First-principles data

monoclinic Cs₂Na₃LiSbAs (Pm) by PET-OMat-S (machine-learned potential) => bulk modulus 12 GPa